First-principles data

r2SCAN run on Ni16Hf6Ge7 (Fm-3m) finished: total DOS at the Fermi energy calculated with SOC = 0.52 per eV per atom
r2SCAN run on Zn4Ba3Si4 (Immm) finished: product of resistivity and electron mean free path along the least favourable axis = 158 ×10⁻¹⁶ Ω m²
r2SCAN run on Pd2CaSr2 (Immm) finished: mean atomic volume = 29.4 Å³/atom
r2SCAN run on AlInY2 (P4/mmm) finished: mean Bader atomic volume of yttrium = 18.2 Å³, mean Bader atomic volume of indium = 33.0 Å³, mean Bader atomic volume of aluminum = 30.4 Å³
r2SCAN run on SnInBa (P3m1) finished: mean interband ε″ (800–2500 nm) = 9.2
r2SCAN run on Ca3Mg2Ga (Cmmm) finished: Ca–Ga nearest-neighbor distance = 3.13 angstrom, Ca–Mg nearest-neighbor distance = 3.27 angstrom
r2SCAN run on Sr2BiRuO6 (P21/c) finished: mean atomic volume = 14.2 Å³/atom
r2SCAN+U run on MoBa2F8 (C2/m) finished: mh at 2° to [001] = 6.5 m₀
r2SCAN run on Ag4Mg2YLa (R-3m) finished: bandwidth of hyperbolic dispersion = 0.00 eV, mean interband ε″ (800–2500 nm) = 22
r2SCAN shifted to the HSE06 gap run on IrPdNa2F8 (P-1) finished: index of refraction at 40° to the a-axis for a wavelength of 589 nm = 1.58, RI at 589 nm (vibration direction 44° from b) = 1.69, refractive index at 589 nm nearly normal to the ab plane = 1.81
r2SCAN run on InNi2Sc (P63/mmc) finished: absorption cross section per particle volume (C_abs/V) for a small sphere immersed in water, 400 to 700 nm = 18 μm²/μm³, absorption cross section per particle volume (C_abs/V) for a small sphere immersed in water, 700 to 1350 nm = 6.4 μm²/μm³
r2SCAN+rVV10 run on SnInCl3 (R-3) finished: Cl 3p electron count per atom (filled states) = 5.4, centroid of the occupied Cl 3p PDOS (E_VBM = 0) = -2.96 eV